Simulation summary

We ran HSE06-D3(BJ)//r2SCAN+rVV10 on the reaction BuNH2 → C4H10N* + H* (by N-H scission, opening one of the surface's Si-O bonds; BuNH2 = butylamine) on non-crystalline SiO2 with 4.1 surface OH groups per square nanometer (1.45 nm² cell) (remark: r2SCAN+rVV10 missed its lab check on barriers; one patch of a glass that a learned potential made; the slab has a lower form) and found that its activation barrier from the adsorbed state is 1.58 eV and its transition-state level, with the zero of energy at the separated reactants is 0.23 eV.
When a Zn atom (with a share of the trapped electrons; neighbours O at 2.02, 2.04 and 2.05 Å; nearest metal In at 2.52 Å; 3.48 Å from the defect) at interstitial H (charge -1; as a hydroxyl; nearest metals Zn at 2.6 Å, Ga at 2.7 Å, In at 2.7 Å, Zn at 2.8 Å and Ga at 2.8 Å) in amorphous InGaZnO4 is calculated with r2SCAN (remark: a learned potential made the glass; metals trap two of the electrons, and in HSE06 such forms are almost never as stable as charge +1), the n_s(defect) − n_s(no defect) within the same atom's sphere is 0.07.